{"compound": "(110)-oriented NbO4Ru surface", "space_group": "I4_1md", "system": "slab thickness = 4.8 Å", "method": "GGA-PBEsol", "largest on-site spin moment [μ_B]": 0.618, "DOS within ~0.2 eV of EF [states/eV per atom]": 0.471, "spin polarisation near the Fermi level [%]": -51.91}
{"compound": "La3CoBi", "space_group": "I4/mcm", "system": "Sn substituting for Bi, 1 in 6", "method": "HSEsol", "DOS within ~0.4 eV of EF [states/eV per atom]": 0.466}
{"compound": "(10-10)-oriented Al2PZr6 surface", "space_group": "P-62m", "system": "slab thickness = 19.5 Å", "method": "r²SCAN", "DOS within ~0.2 eV of EF [states/eV per atom]": 0.840}
{"compound": "Se2TbTl", "space_group": "R-3m", "method": "PET-OMat-S (machine-learned potential)", "heat of formation [eV per atom]": -1.4}
{"compound": "Rb4KF5", "space_group": "Immm", "system": "neutral F interstitial, 30-atom cell, from the pure elements", "method": "GGA-PBEsol", "E_form [eV]": 0.4}
{"compound": "strontium orthosilicate (Sr2SiO4)", "space_group": "Fddd", "system": "(010) surface, slab thickness = 12.7 Å", "method": "HISS", "calculated energy band gap [eV]": 4.6}
{"compound": "ceria (CeO2)", "space_group": "Fm-3m", "system": "Ge_O, 6.25% Ge-doped", "method": "PBE0-1/3", "remark": "doubtful", "calculated largest eigenvalue gap in the neighborhood of the Fermi level [eV]": 2.431, "experimental value": "undoped CeO2 (Fm-3m): band gap = 3.19 eV"}
{"compound": "AsCuPd5", "space_group": "P4/mmm", "system": "V_Pd (q = 0) (11-fold site), calculated in a cell of 28 atoms", "method": "r²SCAN", "DOS within ~0.4 eV of EF [states/eV per atom]": 0.535}
{"compound": "LaO6RuSb", "space_group": "P312", "method": "HSE", "calculated largest eigenvalue gap in the neighborhood of the Fermi level [eV]": 1.642, "calculated gap between the highest occupied and lowest unoccupied levels [eV]": 1.642, "largest on-site spin moment [μ_B]": 1.353}
{"compound": "Ge4Ir", "space_group": "P3_121", "system": "In_Ge (site 2 of 3), 1/24 substitution", "method": "r²SCAN", "DOS within ~0.4 eV of EF [states/eV per atom]": 0.235}
{"compound": "(100)-oriented Pb5S2Se3 surface", "space_group": "Immm", "system": "slab thickness = 8.5 Å", "method": "HSE", "average distance from each atom to its closest neighbor [Å]": 2.785, "slab thickness between the outermost nuclei [Å]": 6.523, "shortest nearest-neighbor distance [Å]": 2.717}
{"compound": "As2AuCs3K2", "space_group": "R-3m", "method": "N12", "calculated largest eigenvalue gap in the neighborhood of the Fermi level [eV]": 0.632, "calculated gap between the highest occupied and lowest unoccupied levels [eV]": 0.632}
{"compound": "Ag3Ga9Sr", "space_group": "P-1", "system": "V_Ga (q = 0) (site 4 of 5), 26-site supercell, all Δμ = 0 relative to the elemental phases", "method": "HSE", "remark": "doubtful: it includes the strain energy of another functional's geometry", "E_form [eV]": -0.2}
{"compound": "(10-10)-oriented In3Mg3Pt2Rh surface", "space_group": "P-62m", "system": "slab thickness = 13.3 Å", "method": "GGA-PBEsol", "DOS within ~0.2 eV of EF [states/eV per atom]": 0.489}
{"compound": "PtS2", "space_group": "R-3m", "method": "HSEsol", "calculated energy band gap [eV]": 1.6, "experimental value": "PtS2 (P-3m1): band gap = 0.95 eV (layer-type structure)"}
{"compound": "Ga3In4SeTe6", "space_group": "P-1", "system": "Te_Ga (q = 0) (site 1 of 2), calculated in a cell of 28 atoms", "method": "r²SCAN", "average outward relaxation of the first-neighbor shell around the defect [Å]": 0.132, "maximum host-atom displacement [Å]": 0.153}
{"compound": "rhodium (Rh)", "system": "(0001) film, approximately 13 Å thick", "method": "r²SCAN", "DOS within ~0.2 eV of EF [states/eV per atom]": 1.651}
{"compound": "Rh4Pt5", "space_group": "I4/mmm", "method": "GGA-PBEsol", "elastic tensor component C33 [GPa]": 413.0, "elastic tensor component C44 [GPa]": 144.0, "Voigt-Reuss-Hill Poisson ratio ν_VRH": 0.320, "vL (polycrystal) [km/s]": 5.033, "isotropic aggregate VS [km/s]": 2.591, "Debye temperature (elastic) [K]": 355.5}
{"compound": "Se6Sn5", "space_group": "C2/m", "system": "In_Sn (site 3 of 3), 20% In-doped", "method": "r²SCAN", "DOS within ~0.4 eV of EF [states/eV per atom]": 0.325}
{"compound": "cadmium silicon phosphide (CdSiP2)", "space_group": "I-42d", "system": "(110) surface, slab thickness = 10.0 Å", "method": "HISS+SOC", "ionization energy [eV]": 6.2}
{"compound": "BMgRh3", "space_group": "Amm2", "system": "B_i (q = 0), 30-site supercell, all Δμ = 0 relative to the elemental phases", "method": "HSE", "remark": "doubtful: it includes the strain energy of another functional's geometry", "E_form [eV]": -0.5}
{"compound": "NbRu2Al", "space_group": "P4/mmm", "system": "(110) surface, 8.7 Å film", "method": "LDA", "workfunction [eV]": 4.8}
{"compound": "CaO4Sr3", "space_group": "Cmmm", "system": "S_O (next to 2 Ca and 4 Sr), 1/16 substitution", "method": "PBE0", "calculated largest eigenvalue gap in the neighborhood of the Fermi level [eV]": 5.258, "calculated gap between the highest occupied and lowest unoccupied levels [eV]": 5.258}
{"compound": "Ca2I6Mn", "space_group": "R-3", "method": "HISS", "largest on-site spin moment [μ_B]": 4.752}
{"compound": "Ge2SiSn", "space_group": "C222", "method": "GGA-PBEsol", "remark": "doubtful: it relaxed to a cell whose proportions differ from the given one's by over 8%", "calculated largest eigenvalue gap in the neighborhood of the Fermi level [eV]": 0.288, "calculated gap between the highest occupied and lowest unoccupied levels [eV]": 0.288}
{"compound": "IrYZn", "space_group": "P31m", "system": "Cu_Zn, 1/9 substitution", "method": "r²SCAN", "substitution energy E_sub [eV]": 0.6}
{"compound": "Al2LaZn2", "space_group": "I4/mmm", "system": "Zn_La (q = 0), calculated in a cell of 25 atoms", "method": "r²SCAN", "DOS within ~0.4 eV of EF [states/eV per atom]": 0.317}
{"compound": "In6NPAs4", "space_group": "Pm", "system": "Te substituting for As (site 2 of 4), 1 in 8", "method": "r²SCAN", "length of lattice vector a [Å]": 5.873, "length of lattice vector b [Å]": 4.204, "unit-cell edge length c [Å]": 12.72, "average distance from the dopant site to its 4 nearest neighbors [Å]": 2.892, "volume change per atom [%]": 2.813}
{"compound": "F2MgMn2O8P2", "space_group": "P1", "method": "LDA", "calculated largest eigenvalue gap in the neighborhood of the Fermi level [eV]": 0.596, "calculated gap between the highest occupied and lowest unoccupied levels [eV]": 0.596}
{"compound": "YZrN2", "space_group": "P4/mmm", "system": "(110) surface, 4.7 Å film", "method": "HSE", "DOS within ~0.2 eV of EF [states/eV per atom]": 0.385}
{"compound": "(101)-oriented AgCu5Pt4 surface", "space_group": "P4/mmm", "system": "slab thickness = 5.4 Å", "method": "HISS", "DOS within ~0.2 eV of EF [states/eV per atom]": 0.382}
{"compound": "Mo2S6W", "space_group": "Cm", "system": "V_Mo (q = 0), calculated in a cell of 36 atoms", "method": "GFN1-xTB (tight binding)", "remark": "doubtful: it relaxed to a cell whose proportions differ from the given one's by over 8%", "calculated largest eigenvalue gap in the neighborhood of the Fermi level [eV]": 0.578, "calculated gap between the highest occupied and lowest unoccupied levels [eV]": 0.290}